1. ScTi2N3 [P-3m1], spin-orbit: if heavy: DFT-r2SCAN lowest principal value of ρ<sub>e</sub>-ph at 300 K from r2SCAN with any correction for spin-orbit interaction 24.11 uOhm cm, ρ<sub>max</sub>/ρ<sub>min</sub> over directions (r2SCAN, SOC-corrected where applicable) 1.55, electrical resistivity due to phonon scattering at 77 K in the Ziman approximation, using r2SCAN with any correction for spin-orbit interaction 2.06 uOhm cm, (1/ρ)(dρ/dT) of the phonon-limited resistivity at 300 K in r2SCAN with any SOC correction 0.448 % per K, r2SCAN Drude scattering time τ of electrons at 300 K, including any SOC correction 6.8 fs, ħω_p (r2SCAN, incl. any SOC correction) 5.12 eV
2. Mo<sub>2</sub>C [P-31m]: DFT-r2SCAN lowest principal value of ρ<sub>e</sub>-ph at 300 K from r2SCAN with any correction for spin-orbit interaction 48.16 uOhm cm